Compound	Symmetry	System	Theory	Remark	Average outward breathing displacement of the defect's nearest neighbours [Å]	Maximum change in position of a host atom [Å]
CoPt4Ni3	No. 12	neutral Ni-on-Pt antisite defect (Ni_Pt) (next to 6 Ni and 6 Pt), 24-atom supercell	DFT-r2SCAN	-	-0.040	0.060
rocksalt GaP	-	neutral Ga vacancy defect (Vac_Ga), 32-atom supercell	DFT-r2SCAN	-	0.144	0.144
Zr3Ti2Ir3	No. 193	neutral Ti-on-Ir antisite defect (Ti_Ir), 32-atom supercell	DFT-r2SCAN	-	0.034	0.123
BaSrAl4O8	No. 44	neutral O vacancy defect (Vac_O) (site 2 of 3), 28-atom supercell	DFT-r2SCAN	-	-0.282	0.344
HfPdSn	No. 186	neutral Pd vacancy defect (Vac_Pd), 36-atom supercell	DFT-r2SCAN	-	-0.112	0.175
Ta3In	Pm-3n	neutral In-on-Ta antisite, 32-atom cell	DFT-r2SCAN	-	0.061	0.108
VWN2	No. 156	neutral W vacancy defect (Va_W) (site 3 of 3), 48-atom supercell	DFT-r2SCAN	-	0.036	0.120
TaW3S3Se5	Pm	neutral W vacancy (next to 1 S and 5 Se), 24-atom cell	r2SCAN+D3(BJ)	-	0.028	0.488
Ti4Pt3NiGe4	R3m	neutral Ti vacancy (site 3 of 4), 36-atom cell	DFT-r2SCAN	-	-0.035	0.071
ScCu4P2	No. 136	neutral Cu vacancy defect (Vac_Cu), 28-atom supercell	DFT-r2SCAN	-	-0.039	0.159
Ga2Al4P3As3	No. 6	neutral Al vacancy defect (Vac_Al) (site 2 of 4), 24-atom supercell	DFT-r2SCAN	-	-0.043	0.157
VNi5	No. 65	neutral Ni vacancy defect (Va_Ni) (site 2 of 3), 36-atom supercell	DFT-r2SCAN	-	-0.020	0.041
Mo3Ni2N	P4132	neutral N vacancy, 24-atom cell	DFT-r2SCAN	-	-0.072	0.087
Mg3HgZn4Te8	No. 156	neutral Zn-on-Mg antisite defect (Zn_Mg) (site 2 of 3), 48-atom supercell	DFT-r2SCAN	-	-0.112	0.125
Y2Sc3InN6	No. 5	neutral Sc vacancy defect (Vac_Sc) (site 3 of 3), 36-atom supercell	DFT-r2SCAN	-	0.193	0.235
Sn2GeSi	No. 8	neutral Ge vacancy defect (Vac_Ge) (next to 4 Sn), 24-atom supercell	DFT-r2SCAN	-	-0.262	0.550
PdPt3S4	P42/m	neutral S vacancy, 32-atom cell	DFT-r2SCAN	-	-0.080	0.224
β-KP2BiSe6	-	neutral Se vacancy defect (Vac_Se) (site 6 of 6), 40-atom supercell	DFT-HSE06	-	-0.423	0.549
Rb2AgCrCl6	No. 225	neutral Rb-on-Ag antisite defect (Rb_Ag), 40-atom supercell	DFT-r2SCAN	-	0.162	0.624
Ba3TiFe2O9	No. 164	neutral Fe vacancy defect (Vac_Fe), 30-atom supercell	DFT-r2SCAN	-	0.225	0.277
InGaSb2	No. 21	neutral Ga vacancy defect (Vac_Ga) (site 1 of 2), 36-atom supercell	DFT-r2SCAN	-	0.130	0.258
Zn4S2SeTe	No. 25	neutral Se-on-S antisite defect (Se_S), 32-atom supercell	DFT-r2SCAN	-	0.092	0.095
Y2VIr3	No. 166	neutral Ir vacancy defect (Va_Ir), 24-atom supercell	DFT-r2SCAN	-	0.010	0.098
BaSrTiSe4	No. 11	neutral Ti vacancy defect (Vac_Ti), 28-atom supercell	DFT-r2SCAN	-	-0.438	0.799
Y2SnN	No. 166	neutral N vacancy defect (Vac_N), 28-atom supercell	DFT-r2SCAN	-	0.101	0.104
MgMnTeO6	No. 149	neutral O vacancy defect (Vac_O), 27-atom supercell	DFT-r2SCAN	not the ground state	0.060	0.258
ZrMoS2Te2	No. 156	neutral S vacancy defect (Vac_S) (next to 3 Mo), 24-atom supercell	r2SCAN+rVV10	-	0.051	0.229
Hf3Se4Te2	No. 12	neutral Hf vacancy defect (Vac_Hf) (next to 3 Se and 3 Te), 27-atom supercell	r2SCAN+D3(BJ)	-	-0.237	1.938
Ga4Al4TeSe7	No. 156	neutral Se vacancy defect (Vac_Se) (site 7 of 7), 48-atom supercell	r2SCAN+D3(BJ)	-	-0.302	0.304
Ta5NbRu6	C2/m	neutral Ta vacancy (site 1 of 3), 24-atom cell	DFT-r2SCAN	-	0.072	0.221
Rb3AlF6	No. 87	neutral Rb vacancy defect (Vac_Rb) (8-fold site), 30-atom supercell	DFT-PBEsol	-	0.224	0.760
Ti5Ta5Si6	Amm2	neutral Ta vacancy (next to 5 Si, 4 Ta and 6 Ti), 32-atom cell	DFT-r2SCAN	-	0.016	0.225